Computed values

Formula	Symmetry	Case	Method	Remark	Result
a free-standing (100) film of 8 cation layers cut from tetragonal (P42/nmc) ZrO2	-	indexed on a 3.6 × 3.6 × 5.2 Å cell, with 1 NH3 taken up on each face per 37 Å² cell	LDA on r2SCAN+rVV10 geometries	not checked against measurements; it may have no barrier to the lower form; only metastable	surface energy (mean of both faces, relative to the crystal and free NH3 at 0 K) 1.1 J/m²; energy relative to the bulk monoclinic (P21/c) phase and free NH3 at 0 K 368.7 meV per cation
a free-standing (100) film of 6 cation layers cut from body-centred tetragonal (P42/mnm) GaN	-	indexed on a 5.5 × 5.5 × 3.2 Å cell, 2×1 cell, with 2 H2O taken up on each face per 35 Å² cell	r2SCAN+rVV10	this method missed its lab check	surface energy (mean of both faces, relative to the crystal and free H2O at 0 K) -0.4 J/m²; energy change from the bare film (per H2O taken up, negative if favorable) -2.086 eV
a free-standing (111) film of 5 cation layers cut from monoclinic (P21/c) HfO2	-	bare	one-shot HSE06 on r2SCAN+rVV10 orbitals and geometries	not checked against measurements	surface energy (mean of both faces) 1.4 J/m²; energy relative to the bulk monoclinic (P21/c) phase 409.7 meV per cation
substrate-free Hf0.5Zr0.5O2 film 6 cation layers thick, cut parallel to the (110) plane of the tetragonal P42/nmc crystal	-	indices in the a, b, c = 3.6, 3.6, 5.2 Å setting, Hf/Zr alternating plane by plane, after adsorption of 1 HCl per side per 26 Å² cell	one-shot HSE06 on r2SCAN+rVV10 orbitals and geometries	not checked against measurements; it may have no barrier to the lower form; only metastable	surface energy (mean of both faces, relative to the crystal and free HCl at 0 K) 0.8 J/m²; energy relative to the bulk monoclinic (P21/c) phase and free HCl at 0 K 351.6 meV per cation; energy change from the bare film (per HCl taken up, negative if favorable) -1.613 eV
niobium disilicide (NbSi2)	P6422, #181	(10-10) surface plane, outer planes as cut: Si/Nb2/Si/Si2 at depths of 0.0/0.8/1.5/2.2 Å	r2SCAN+rVV10//rev-vdW-DF2	not checked against measurements	surface energy (at mid-range chemical potentials) 2.9 J/m²
free-standing rutile (P42/mnm) TiO2(101) slab with 6 cation layers	-	2×1 lateral supercell (A = 50 Å²), top and bottom surfaces each carrying 7 H2O	PBEsol on r2SCAN+rVV10 geometries	the same calculation in r2SCAN+rVV10 missed its lab check	surface energy (mean of both faces, relative to the crystal and free H2O at 0 K) -1.0 J/m²; energy change from the bare film (per H2O taken up, negative if favorable) -0.958 eV
copper dialuminide (CuAl2)	I4/mcm, #140	(112) surface plane, outer planes as cut: Al/Al2Cu2/Al/Al at depths of 0.0/0.7/1.3/2.1 Å, axes: 6.0 × 6.0 × 4.9 Å	rev-vdW-DF2	not checked against measurements	surface energy 1.3 J/m²
free-standing (01-12)-cut membrane of corundum-structured Al2O3 (R-3c) comprising 8 cationic layers	-	indexed in a 4.8 × 4.8 × 13.0 Å basis, double-sided HCl adsorption, 1 per side per 24 Å² cell	r2SCAN on r2SCAN+rVV10 geometries	not checked against measurements	surface energy (mean of both faces, relative to the crystal and free HCl at 0 K) 0.7 J/m²; energy relative to the bulk α (corundum, R-3c) phase and free HCl at 0 K 136.8 meV per cation; energy change from the bare film (per HCl taken up, negative if favorable) -1.869 eV